HSE06 with spin-orbit coupling where it matters, at 300 K run on beta-NaFeO2-type MgN2Si finished: m*_DOS,e (HSE06) = 0.37 mₑ
r2SCAN+rVV10 run on Al5CoGd (#123) finished: largest atomic magnetic moment = 7.13 μ_B, μ_0M_s = 0.00 T, magnitude of the spin polarization at the Fermi level = 0.00 %, energetic preference for ferromagnetism over the lowest-lying alternative ordering = -31 meV per magnetic atom